Calculated properties

| Formula | Symmetry | Functional | Result |
|---|---|---|---|
| silver indium tin bromide (AgInSn₂Br₆) | R3, No. 146 | r2SCAN+rVV10 | m_e* 0.77 m0 |
| scandium gallium antimonide (Sc₁₀Ga₃Sb₃) | P6̄2m, No. 189 | r²SCAN | magnetic polarization J 0.025 T; spin polarization at the Fermi level -9 % |